Simulation summary

DFT (PBE) run on Li2SrGe (space group Pmmn) finished: density = 3.11 g/cc, decomposition energy (negative if stable) = -29 meV per atom, atomization energy per atom = 2.57 eV atom⁻¹, DOS(EF) = 0.12 per eV per atom
r2SCAN+rVV10 run on LaWO3N (space group P1) finished: density = 7.53 g/cc, atomization energy per atom = 6.92 eV atom⁻¹
DFT (PBE) run on Ca3Pb (space group Pm-3m) finished: density = 4.15 g/cc, decomposition energy (negative if stable) = 36 meV per atom, atomization energy per atom = 2.55 eV atom⁻¹, DOS(EF) = 0.28 per eV per atom
r2SCAN meta-GGA run on SrAgPb (space group P63/mmc) finished: density = 7.75 g/cc, atomization energy per atom = 2.94 eV atom⁻¹, DOS(EF) = 0.53 per eV per atom
DFT (PBE) run on KNbN2 (space group I-42d) finished: density = 3.54 g/cc, atomization energy per atom = 5.42 eV atom⁻¹
r2SCAN meta-GGA run on TiTc3 (space group Fm-3m) finished: density = 9.77 g/cc, atomization energy per atom = 6.13 eV atom⁻¹, DOS(EF) = 0.70 per eV per atom
r2SCAN+U run on FeTiF7 (space group I4122) finished: density = 2.90 g/cc, decomposition energy (negative if stable) = 43 meV per atom
r2SCAN+rVV10 run on NaBaPdS7 (space group C2/m), NSP calculation finished: density = 3.48 g/cc, atomization energy per atom = 3.73 eV atom⁻¹
DFT (PBE) run on Li3CuC6 (space group C2/m) finished: density = 2.61 g/cc, decomposition energy (negative if stable) = 65 meV per atom, atomization energy per atom = 5.50 eV atom⁻¹, DOS(EF) = 0.24 per eV per atom
r2SCAN meta-GGA run on NaPt6Zn4In (space group P4/mmm) finished: density = 14.47 g/cc, decomposition energy (negative if stable) = 31 meV per atom, atomization energy per atom = 4.19 eV atom⁻¹, DOS(EF) = 0.21 per eV per atom
r2SCAN meta-GGA run on Sc4Ru7SiAs5 (space group Amm2) finished: density = 8.11 g/cc, decomposition energy (negative if stable) = 27 meV per atom, atomization energy per atom = 5.53 eV atom⁻¹, DOS(EF) = 0.34 per eV per atom
r2SCAN meta-GGA run on LiTl2AlF6 (space group Fm-3m) finished: density = 6.85 g/cc, atomization energy per atom = 4.43 eV atom⁻¹
r2SCAN meta-GGA run on LiMn2ReO6 (space group R3) finished: density = 6.39 g/cc, decomposition energy (negative if stable) = 60 meV per atom, atomization energy per atom = 5.22 eV atom⁻¹
r2SCAN meta-GGA run on FeB-type YPt (space group Pnma) finished: density = 10.69 g/cc, decomposition energy (negative if stable) = -95 meV per atom, atomization energy per atom = 6.25 eV atom⁻¹, DOS(EF) = 0.57 per eV per atom
r2SCAN meta-GGA run on Dy4Rh7Sn6 (space group Im-3m) finished: density = 10.43 g/cc, decomposition energy (negative if stable) = -20 meV per atom, DOS(EF) = 0.49 per eV per atom
r2SCAN+U run on Sr2CuFeO5 (space group P4/mmm) finished: density = 5.52 g/cc
r2SCAN meta-GGA run on LiCuMnS2 (space group P21/m) finished: density = 3.78 g/cc, decomposition energy (negative if stable) = 20 meV per atom, atomization energy per atom = 3.87 eV atom⁻¹
r2SCAN meta-GGA run on CrAsS (space group Pmn21) finished: density = 4.92 g/cc, atomization energy per atom = 3.70 eV atom⁻¹
r2SCAN+rVV10 run on NaBeN (space group R-3m) finished: density = 2.15 g/cc, decomposition energy (negative if stable) = 192 meV per atom, atomization energy per atom = 3.85 eV atom⁻¹, DOS(EF) = 0.27 per eV per atom
r2SCAN+rVV10 run on K3CuCl5 (space group C2/c) finished: density = 2.54 g/cc, decomposition energy (negative if stable) = 43 meV per atom, atomization energy per atom = 3.26 eV atom⁻¹
r2SCAN meta-GGA run on MnVO4·H2O (space group C2/c) finished: density = 3.12 g/cc, decomposition energy (negative if stable) = -9 meV per atom, atomization energy per atom = 4.90 eV atom⁻¹
DFT (PBE) run on Li3Ca3SbP2 (space group P-62m) finished: density = 2.86 g/cc, decomposition energy (negative if stable) = 10 meV per atom, atomization energy per atom = 3.26 eV atom⁻¹
r2SCAN meta-GGA run on BaZnBi2 (space group Imm2) finished: density = 7.91 g/cc, decomposition energy (negative if stable) = -4 meV per atom, atomization energy per atom = 2.63 eV atom⁻¹, DOS(EF) = 0.10 per eV per atom; vs experimental value: BaZnBi2 (SrZnBi2 type, I4/mmm): density 7.98 g/cm³ (single crystal, X-ray density, X-ray diffraction)
rev-vdW-DF2 run on β-TiCl3 (space group P63/mcm) finished: density = 2.71 g/cc, decomposition energy (negative if stable) = -62 meV per atom, DOS(EF) = 0.66 per eV per atom; vs experimental value: TiCl3 (hexagonal): density 2.64 g/cm³ (298 K)